{"formula": "gas-phase dissociation Ir(C4H6)⁺ → Ir + 1,3-C4H6⁺", "case": "ligand: butadiene", "xc": "ωB97M-V//ωB97X-D3(BJ)", "remark": "not checked against measurements; unsure, as CCSD(T) disagrees; includes a large, rough spin-orbit shift", "fragmentation energy at 0 K [eV]": 4.57}
{"formula": "lone sodium atom on a free-standing one-layer 1T-ZrS2 membrane with two S vacancies, one in each face and as near each other as possible", "case": "at the highest point of the minimum-energy path through the sheet", "xc": "r2SCAN+rVV10", "energy required to deform the sheet [eV]": 1.98}
{"formula": "WCl* → W* + Cl* on W(110)", "xc": "harmonic transition-state theory on rev-vdW-DF2", "remark": "this method missed its lab check on barriers", "log10(k1/s⁻¹), forward step, T = 200 °C": 7.5, "log10(k1/s⁻¹), forward step, T = 300 °C": 8.4, "log10(k1/s⁻¹), forward step, T = 400 °C": 9.0, "log₁₀(k_−1/s⁻¹), reverse step, per site with θ = 1 for each reacting adsorbate, T = 300 °C": 8.6}
{"formula": "Hf0.5Zr0.5O2:La (Pca2₁, 12.5% cation-site substitution, 3.12% of O sites vacant for charge balance)", "case": "fully relaxed, one Hf14Zr14La4O62 special quasirandom structure (SQS), single-domain, x_1 along the long axis and x_3 along P, with P referenced to fluorite", "xc": "DFT-LDA", "remark": "not checked against measurements; functionals disagree widely", "d33 [pm/V]": -0.7, "d33,f of a substrate-clamped film along the c axis [pm/V]": -2.02}
{"formula": "asymmetric CSL boundary of fcc Cu with an C interstitial, Σ75, 52.2°, (3 -4 0)/(2 -11 10)", "case": "70 sites prescreened with a machine-learned potential, this one at rank 64 from the most stable, 1.04 solute atoms per square nanometre", "xc": "r2SCAN meta-GGA", "remark": "not checked against measurements; may depend on the cell's size", "solute energy relative to that at its most favourable site in bulk Cu (negative values indicate a segregation tendency) [eV]": -0.27}
{"formula": "gaseous AlMeEt", "case": "name: ethyl(methyl)aluminium", "xc": "ωB97X-D3(BJ)", "shortest center-to-ligand Al-C distance [Å]": 1.972, "largest Al–C separation between centre and ligand [Å]": 1.978, "angle subtended at Al by two C atoms [°]": 116}
{"formula": "monoclinic hafnia", "sg": "P21/c, no. 14", "case": "Br atom occupying an O lattice site, at the O site with 3 Hf neighbors (average distance 2.08 Å), spin moment 0 μB in the +3 charge state and 1 μB in the +2 charge state", "xc": "HSE06 hybrid DFT", "remark": "it has rearranged away from the named sites; a lower electronic state was found; one charge is never the lowest (negative U); such energies were too low in their lab check", "vertical emission energy for radiative electron capture at charge state +3 [eV]": 1.59}
{"formula": "amorphous Al2O3 surface with an OH density of 7.2 nm⁻²", "case": "reaction O-[C3H9Si]* + MoCl5 → O-MoCl4* + [C3H9Si]Cl at a full inhibitor layer of (dimethylamino)trimethylsilane (bound by SiMe3(NMe2) + H* → SiC3H9* + C2H7N; 2.7 per nm²), 1.11 nm² slab cell, gas phase at 10 Pa", "xc": "transition-state theory on r2SCAN+rVV10", "remark": "not checked against measurements; one patch of a glass that a learned potential made; the slab has a lower form; with estimated vibrations", "log10 of the prefactor of the reaction from the adsorbed state in s⁻¹ at 400 °C": 11.0, "log10 k_fwd (k_fwd in s⁻¹, adsorbed reactant) at 400 °C": 0.4}